* Na₂S [P6₃/mmc], external pressure of 2 GPa: PBEsol+D3(BJ) mean electron effective mass 0.24 electron masses